CH₃OH adsorbed on the Ni/Si-terminated NiSi(111) surface by optB88-vdW//rev-vdW-DF2 (remark: the same calculation in rev-vdW-DF2 missed its lab check on binding energies) -> free energy of adsorption with harmonic vibrational contributions at 200 °C and 10 Pa 0.38 eV, free energy of adsorption with harmonic vibrational contributions at 300 °C and 10 Pa 0.62 eV, free energy of adsorption with harmonic vibrational contributions at 400 °C and 10 Pa 0.86 eV
polar o-phase (Pca21) ZrO₂ (011) film with 8 layers of metal ions and vacuum on both sides, polar along c, added Cl⁻/H⁺ ion pairs at 1 per 38 Å² cell, anion on the positive face and cation on the negative by r2SCAN+rVV10 (remark: the same calculation in HSE06 missed its lab check; sensitive to the arrangement of H; the k-mesh can miss a band edge) -> bulk-based ionization potential (IP) of the positive polar face 8.74 eV, IP (bulk VBM, P⁻ surface) 6.12 eV
cluster of 5 Ru atoms on the bare monoclinic HfO₂(1̄11) surface, putative global minimum, unreacted with the surface by DFT (PBEsol) (remark: the same calculation in r2SCAN+rVV10 missed its lab check) -> formation energy per atom relative to the bulk metal 2.58 eV, mean adsorption energy per atom relative to free atoms (positive = exothermic) 5.19 eV, splitting energy into 3-atom + 2-atom adsorbed clusters 3.73 eV
HfO₂:(Si,Ce) in the polar Pca2₁ phase, on 6.25% and 6.25% of cation sites respectively, cell and ions relaxed to zero stress, single Hf₂₈Si₂Ce₂O₆₄ SQS cell by DFT (PBEsol) (remark: not checked against measurements) -> a-axis length 5.273 Å, unit-cell dimension along the b axis 5.040 Å, c-axis length 5.051 Å
amorphous InGaZnO₄ generated with a cooling rate of 3 K/ps, O atom (bonded to 1 Ga and 3 Zn at 1.88 to 2.09 Å), quenched, defect-free, sample ID 8 by LAK on r2SCAN geometries (remark: such values missed their lab check; a learned potential made the glass) -> oxygen-17 quadrupolar coupling C_Q 1.79 MHz
amorphous SiO₂ (4.1 OH/nm²), etch step (*O)2SiF2 + HF(g) → (*O)SiF3 + *OH (HF breaking the Si-O back bond, with a neighbouring group of the surface as the proton's relay), one Si at the site coordinated before the step to F at 1.58 and 1.58 Å and O at 1.59 and 1.61 Å, 1.45 nm² simulation cell by transition-state theory on r2SCAN+rVV10 (remark: this method missed its lab check on barriers; one patch of a glass that a learned potential made; one site of one small amorphous model; the surface is metastable, as it has a lower form) -> log10 of the gas-surface reaction rate per open site in s⁻¹ at 1 Torr and 25 °C, gas phase as the initial state -27.6, log10 of the gas-surface reaction rate per open site in s⁻¹ at 1 Torr and 250 °C, gas phase as the initial state -14.8, log10 of the gas-surface reaction rate per open site in s⁻¹ at 1 Torr and 600 °C, gas phase as the initial state -7.9, log10 of the rate constant (s⁻¹) from the adsorbed state at 25 °C -27.4, log10 of the rate constant (s⁻¹) from the adsorbed state at 250 °C -10.3, log10 of the rate constant (s⁻¹) from the adsorbed state at 600 °C -1.2
Ga-Zn-O in the amorphous phase (Ga:Zn at. ratio 5:1), O atom (neighbours Ga at 1.88 Å (which has 5 O), Ga at 1.89 Å (4 O), Ga at 1.90 Å (4 O); 3.65 Å from the defect) at an O vacancy holding one H (charge +1; as H on metal; the missing O was bonded to 2 Ga and 1 Zn; nearest metals Ga at 1.9 Å, Ga at 2.0 Å, Ga at 3.2 Å, Ga at 3.3 Å and Zn at 3.5 Å) by DFT (r2SCAN) (remark: not checked against measurements; a learned potential made the glass; without the cell's charged background, about 0.2 eV higher per unit of positive charge; with the core hole its sign may differ) -> initial-state O 1s core-level binding energy shift relative to the O average in the defect-free film 0.19 eV, initial-state ΔBE(O 1s) vs. the same atom without the defect -0.75 eV
3C-SiC, Ga_Si, ground-state structure at each charge state q by hybrid DFT (HSE06) (remark: not checked against measurements) -> relaxation volume in charge state 0 4.5 Å3, dE_f/dε for biaxial strain in the (001) plane, tension positive, q = 0 -87 meV/%, rate of change of the formation energy with uniaxial-stress tensile strain along [110], q = 0, lowest value over orientations -67 meV/%, dE_f/dε for uniaxial stress ∥ [110] (ε > 0 in tension, q = 0, max. over orientations) -25 meV/%
gaseous GaCl(OH), name: chloro(hydroxo)gallium by binary-encounter-Bethe (BEB) theory on Hartree-Fock orbitals with an ωB97M-V threshold (remark: not checked against measurements) -> total electron ionization cross section at 70 eV 7.63 Å², total electron ionization cross section at 100 eV 7.54 Å², total electron ionization cross section at 200 eV 6.22 Å², total electron ionization cross section at 500 eV 3.88 Å², total electron ionization cross section at 1000 eV 2.45 Å²
amorphous phase of In-Ga-Zn-O with 1:3:2 cation stoichiometry, O atom (neighbours Ga at 1.81 Å (which has 4 O), In at 2.11 Å (5 O), In at 2.34 Å (5 O); 2.06 Å from the defect) at an O vacancy (charge +2; the missing O was bonded to 1 In, 1 Ga and 1 Zn; nearest metals Zn at 1.7 Å, Ga at 2.0 Å, In at 2.3 Å, Ga at 2.6 Å and Ga at 2.8 Å), broadened by 1 eV, energy scale aligned to the experimental peak of ZnO by LAK with a full core hole on r2SCAN geometries (remark: not checked against measurements; a learned potential made the glass) -> σ_peak (O K-edge absorption, 1st of 3 peaks) 1.07 Mb, cross section at the 2nd of 3 maxima in the O K-edge NEXAFS 0.76 Mb, O K-edge XAS peak height (absolute cross section, 3rd of 3 peaks) 0.37 Mb
antipolar orthorhombic (Pbca) HfO2 with Ga on 18.8% of the cation sites and compensating vacancies on 4.69% of the O sites, stress-free, one quasi-random Hf26Ga6O61 cell by r2SCAN+rVV10 -> ECN of Ga 5.0, average bond length of Ga 1.965 Å, ECN of Hf 6.6, average bond length of Hf 2.122 Å, ECN of O 3.3, average bond length of O 2.088 Å
180° domain boundary on (101̄0) in wurtzite BeO, (10-10) inversion domain boundary, IDB* structure, εxx = εyy = -4% with z ∥ c by DFT (r2SCAN) (remark: not checked against measurements) -> γDW 252.7 mJ/m², energy barrier for domain-wall motion by one step, per unit area 664.4 mJ/m², change in polarization across the domain wall 274.1 μC/cm²
the reaction Ru(chd)(CO)3* → Ru(cyclo[CH2CHCHCHCHCH])(CO)3* + H* on Ru(0001) precovered with 1.3 chd per nm², 1.59 nm² cell, chd: 1,3-cyclohexadiene by harmonic transition-state theory on r2SCAN+rVV10//rev-vdW-DF2 (remark: the same calculation in rev-vdW-DF2 missed its lab check on clean surfaces' barriers; the search may have missed a lower arrangement of the layer; may be too fast, as any rise to the separated fragments isn't counted) -> base-10 logarithm of the forward reaction rate constant in s⁻¹ at 200 °C 8.8, base-10 logarithm of the forward reaction rate constant in s⁻¹ at 300 °C 9.8, base-10 logarithm of the forward reaction rate constant in s⁻¹ at 400 °C 10.5, log10 of the reactive sticking probability at 300 °C, assuming no blocking by the layer 0.0
AlN(101̄0) with one NH₂ on each surface Al atom and one H on each surface N atom, Al atom (in AlClH2N; bonded to N and Cl, and to 2 N of the surface) of the adsorbed product of the step N-AlMeCl* + NH3 → N-AlCl(NH2)* + CH4 (earlier: AlMe2Cl monomer binds at N-H and loses Me as CH4), areal coverage of 1.08 per square nanometer by r2SCAN ΔSCF on r2SCAN+rVV10 geometries (remark: its lab check passed, but had no case like this; its calibration, in a metal, may not carry over; the product may have lower forms) -> EB(Al 2p3/2) (adsorbate-free surface E_vac = 0, calibrated to one experimental line) 78.14 eV
Mg3Co2Ga7 [C2/c], r2SCAN structure, axes a < c < b by r2SCAN+SOC + Boltzmann transport with a constant mean free path (remark: the same calculation in r2SCAN missed its lab check; so anisotropic that a polycrystal's value can lie far from the mean) -> directionally averaged low-field Hall coefficient R0 at T = 295 K 1.07 ×10⁻¹⁰ m³/C
wurtzite-type AlN with magnesium substituted on 16.7% and zirconium on 16.7% of the cation sites, (0001) epitaxial film, -3% biaxial strain, alloy modeled by one Al₃₂Mg₈Zr₈N₄₈ SQS by r2SCAN+rVV10 -> mean Z* of N normal to the c axis -2.70 e, mean BEC of N along c -2.82 e
Sc-substituted anatase TiO₂ with 2 Sc on the Ti sublattice and 1 vacancy on the O sublattice per 16 f.u., lowest arrangement found, stress-free, space group Pm, the ideal anatase cell's axes a ≤ b, single domain at 0 K and fixed strain by DFT (PBEsol) (remark: the same calculation in r2SCAN+rVV10 missed its lab check) -> b-axis relative permittivity between −1 and +1 MV/cm 61.3, polarization change ΔP along b under a field of 1 MV/cm applied in the stiffer sense 5.07 μC/cm², energy-storage density W at E = 1 MV/cm (E ∥ b, stiffer polarity) 2.43 J/cm³, induced polarisation along the b axis at 1 MV/cm (softer polarity) 5.60 μC/cm², stored energy density at 1 MV/cm along the b axis for the softer field polarity 2.67 J/cm³
bare Mo(110), MoO2Cl2 adsorbed on a full inhibitor layer of butylphosphonic acid (bound by BuPO3H2 → PC4H10O3* + ½ H2; 5.9 per nm²), 1.54 nm² cell by r2SCAN+rVV10 (remark: the adsorbed precursor is ionized, so this holds only at about one per cell) -> shortest molybdenum–carbon distance, from the molecule to an inhibitor 3.59 Å, height of the precursor's Mo relative to the undisturbed layer's topmost non-H atom 2.9 Å, q_Bader of the adsorbed molecule -0.41 e
free-standing (100) slab of nonpolar orthorhombic (Pbcn) Hf₀.₅Zr₀.₅O₂ with 6 cation layers, indexed on a 4.9 × 5.7 × 5.2 Å cell, Hf and Zr in alternate planes, in-plane lattice relaxed, with areas as cut, bare by r2SCAN+rVV10 (remark: not checked against measurements) -> average bond length d_avg in cation layer 1 from the surface (mean of both sides of the slab) 2.015 Å, average bond length d_avg in cation layer 2 from the surface (mean of both sides of the slab) 2.095 Å, average bond length d_avg in cation layer 3 from the surface (mean of both sides of the slab) 2.098 Å
rock-salt MgO with 2 Be for Mg in 16 formula units, one quasi-random cell, (001) film at +1% biaxial strain, space group P1, pseudocubic axes a ≤ b by DFT-LDA (remark: not checked against measurements) -> unit-cell dimension a 4.177 Å, length of lattice vector b 4.185 Å, cell length c 4.110 Å, volume per f.u. 17.96 Å3, largest cell-angle deviation Δθ_max from 90° 0.6 degrees
Br atom loss from gaseous COBr to form CO by r2SCAN-D4//ωB97X-D3(BJ) (remark: not checked against measurements) -> bond cleavage energy at 0 K 0.34 eV
Ba:Hf₀.₅Zr₀.₅O₂ in the antipolar Pbca phase, 6.25 cation% Ba, with compensating V_O on 3.12% of O sites, cell and ions relaxed to zero stress, single Hf₁₅Zr₁₅Ba₂O₆₂ SQS cell by HSE06 on r2SCAN+rVV10 geometries (remark: not checked against measurements) -> computed band-gap energy (counting any defect levels) 5.5 eV
hydrogen-terminated Si(001)-2×1 surface with SB steps in the non-rebonded configuration, reaction Cl(g) + H* → HCl(g) (abstraction by a radical) at a surface Si atom at a step's edge, 4.73 nm² surface cell by HSE06-D3(BJ)//r2SCAN+rVV10 (remark: r2SCAN+rVV10 missed its lab check on barriers; a barrierless path may exist; other bonds change too) -> energy of the transition state above the separated reactants -0.75 eV, barrier for the back reaction of the adsorbed products 0.66 eV
otherwise H-covered Si(001)-2×1, reaction SiH2Cl2(g) → SiHCl2* + H* (dissociative adsorption) at neighbouring atoms of two dimers in one row (bare Si and bare Si), 2.36 nm² cell by transition-state theory on r2SCAN+rVV10 (remark: this method missed its lab check on barriers; a barrierless path may exist) -> common logarithm of the barrier-crossing frequency per free site, in s⁻¹, from the gas at 1 Torr and 400 °C 3.5, common logarithm of the barrier-crossing frequency per free site, in s⁻¹, from the gas at 1 Torr and 600 °C 3.3, common logarithm of the barrier-crossing frequency per free site, in s⁻¹, from the gas at 1 Torr and 800 °C 3.1, common logarithm of the barrier-crossing frequency per free site, in s⁻¹, from the gas at 1 Torr and 1000 °C 3.1, log10 of the rate constant in s⁻¹ from the adsorbed state at 400 °C 11.9, log10 of the rate constant in s⁻¹ from the adsorbed state at 600 °C 12.0
a 5-layer stack of MoS2 in AbA BcB CaC BcB AbA stacking, sites lettered from the bottom, anions in capitals by rev-vdW-DF2 (remark: not checked against measurements) -> interlayer gap d between layers 1 and 2 from the bottom, measured between facing atomic planes 3.018 Å, interlayer gap d between layers 2 and 3 from the bottom, measured between facing atomic planes 3.017 Å, interlayer gap d between layers 3 and 4 from the bottom, measured between facing atomic planes 3.017 Å, interlayer gap d between layers 4 and 5 from the bottom, measured between facing atomic planes 3.018 Å
amorphous phase of In-Ga-Zn-O with 4:1:1 cation stoichiometry, In atom (neighbours O at 2.12, 2.13, 2.14, 2.15 and 2.18 Å; nearest metal In at 2.99 Å; 2.16 Å from the defect) with the most spin in its sphere at an O vacancy (charge +1; the missing O was bonded to 4 In; nearest metals In at 2.2 Å, In at 2.3 Å, In at 2.5 Å, In at 2.7 Å and Ga at 3.3 Å) by HSE06 on r2SCAN geometries (remark: a learned potential made the glass; it may ionize in a larger cell; this form is never the stable one in HSE06) -> Ns↑ − Ns↓ in the atom's PAW sphere 0.052 electrons, spin-up minus spin-down p occupancy of the atom's PAW sphere 0.036 electrons, d-orbital spin population in the atom's PAW sphere 0.010 electrons
NH₂/NH-terminated amorphous Si₃N₄ (4.3 NH₂/nm², 4.3 NH/nm²), reaction N-H* + ZrCl4 → N-ZrCl3* + HCl, 1.16 nm² supercell by r2SCAN+rVV10 (remark: this method missed its lab check on barriers; an unconfirmed saddle; its edge-sharing tetrahedra may be unusually reactive; one patch of a glass that a learned potential made; the slab has a lower form) -> reaction barrier from the adsorbed state 1.18 eV, saddle-point energy relative to the isolated reactants -0.90 eV
tetragonal rutile SnO₂, Feᵢ, q = +3, 5 unpaired spins by r2SCAN + T-matrix (remark: not checked against measurements; the defect's scattering is probably a little low; a weak resonance can come from the cell's size; leaves out scattering by the defect's spin or reorientation) -> resonance frequency for phonon scattering 1.8 THz
gas-phase reaction SiCl3(CH2CH2CH3) + SiH(OSiH3)3 → SiHCl2(CH2CH2CH3) + SiCl(OSiH3)3, second reactant: a molecular model of a hydride; surface modeled: silica by ωB97X-D3(BJ) -> 298 K reaction entropy at 1 bar 22.8 J/(mol K), ZPE correction to ΔH_rxn -1.5 kJ/mol
Rh₂Si [Pnma], anti-site disordering, LRO parameter 0.74, ordered = 1, random = 0 by DFT (PBEsol) (remark: the perfect host distorts too) -> typical nearest-neighbour Si–Si separation 2.79 Å, typical nearest-neighbor distance from Si to Rh 2.37 Å, typical nearest-neighbour Rh–Rh separation 2.66 Å
single Ga adatom on a free-standing pristine 1H-WSe₂ monolayer, at its landing site by r2SCAN+rVV10 -> QTAIM charge of Ga 0.59 e, d_min(Ga–Se) 2.74 Å
α-Ga₂O₃ [R3̄c], Fe_Ga, charge q = 0, 2S = 5, n_def = 1×10²⁰ cm⁻³, T = 300 K, BTE-RTA by r2SCAN + T-matrix and Boltzmann transport (remark: this method missed its lab check; leaves out scattering by the defect's spin or reorientation) -> frequency below which phonons contribute 50% of κL 2.6 THz, phonon mean free path at 50% cumulative thermal conductivity 70 nm